Calculations on ZrO₂-Bi₂O₃-TiO₂ glass (25 mol% Bi₂O₃ and 12.5 mol% TiO₂, balance ZrO₂) with r2SCAN with HSE06's shift (remark: a learned potential made the glass) yield a calculated Eg (Tauc) of 3.66 eV and a refractive index at 633 nm of 2.312. With r2SCAN with HSE06's shift, we obtain for Te₃₉Ge₃₀As₂₆Se₅ glass (remark: a learned potential made the glass; this method failed a lab check: Tauc gap, between like materials) a calculated Eg (Tauc) of 0.550 eV. With r2SCAN with HSE06's shift, we obtain for Se₄₀Te₂₃S₂₀Ge₁₇ glass (remark: a learned potential made the glass; this method failed a lab check: Tauc gap, between like materials) a calculated Eg (Tauc) of 1.35 eV. With r2SCAN with HSE06's shift, we obtain for Ge₅₀S₂₂Se₁₆As₁₂ glass (remark: a learned potential made the glass; this method failed a lab check: Tauc gap, between like materials) a calculated Eg (Tauc) of 0.761 eV. With r2SCAN with HSE06's shift, we obtain for Nb₂O₅-Bi₂O₃ glass (42 mol% Bi₂O₃, balance Nb₂O₅) (remark: a learned potential made the glass) a calculated Eg (Tauc) of 3.81 eV and a refractive index at 633 nm of 2.284. With r2SCAN with HSE06's shift, we obtain for Te₄₉As₂₆Ge₂₀Se₅ glass (remark: a learned potential made the glass; this method failed a lab check: Tauc gap, between like materials) a calculated Eg (Tauc) of 0.690 eV. With r2SCAN with HSE06's shift, we obtain for Ge₄₆Te₃₀Sb₁₉As₅ glass (remark: a learned potential made the glass; this method failed a lab check: Tauc gap, between like materials) a calculated Eg (Tauc) of 0.341 eV. With r2SCAN with HSE06's shift, we obtain for TiO₂-Ta₂O₅-ZrO₂ glass (29.4 mol% ZrO₂ and 22.7 mol% Ta₂O₅, balance TiO₂) (remark: a learned potential made the glass) a calculated Eg (Tauc) of 4.28 eV and a refractive index at 633 nm of 2.234. Calculations on Si₀.₆Al₀.₄O₁.₆₇N₀.₀₉ glass with r2SCAN with HSE06's shift (remark: a learned potential made the glass) yield a calculated Eg (Tauc) of 6.18 eV and a refractive index at 633 nm of 1.562. Calculations on As₀.₅Te₀.₂₅Se₀.₂₅ glass with r2SCAN with HSE06's shift (remark: a learned potential made the glass; this method failed a lab check: Tauc gap, between like materials) yield a calculated Eg (Tauc) of 1.01 eV. Calculations on Se₄₅Ge₂₆Te₂₂Ag₇ glass with r2SCAN with HSE06's shift (remark: a learned potential made the glass; this method failed a lab check: Tauc gap, between like materials) yield a calculated Eg (Tauc) of 0.925 eV. Calculations on B₂O₃-BaO-Al₂O₃ glass (42.5 mol% BaO and 6.3 mol% Al₂O₃, balance B₂O₃) with r2SCAN with HSE06's shift (remark: a learned potential made the glass) yield a calculated Eg (Tauc) of 6.36 eV and a refractive index at 633 nm of 1.626. Calculations on amorphous Ge26Se52Te22 with r2SCAN with HSE06's shift (remark: a learned potential made the glass; this method failed a lab check: Tauc gap, between like materials) yield a calculated Eg (Tauc) of 1.40 eV. With r2SCAN with HSE06's shift, we obtain for Si₀.₇₁Y₀.₂₉O₀.₇₄N₀.₇₄ glass (remark: a learned potential made the glass) a calculated Eg (Tauc) of 4.61 eV and a refractive index at 633 nm of 1.923. Calculations on S₃₉Ge₃₅Se₂₆ glass with r2SCAN with HSE06's shift (remark: a learned potential made the glass; this method failed a lab check: Tauc gap, between like materials) yield a calculated Eg (Tauc) of 1.80 eV. Calculations on amorphous Ga51Si29W20 oxide with r2SCAN with HSE06's shift (remark: a learned potential made the glass) yield a calculated Eg (Tauc) of 4.59 eV and a refractive index at 633 nm of 1.700.